Calculated properties

triclinic SnAgCoGe2 in P1 was studied in the learned potential PET-OMATPES, at its own relaxed structure and not DFT's, where its volume V after geometry optimisation with a machine-learned force field equals 20.04 Å^3/atom, its ML-potential energy of formation for structures optimised with the same potential equals 0.052 eV per atom and its MLIP energy above competing phases (MLIP-relaxed structures) equals 94 meV atom⁻¹.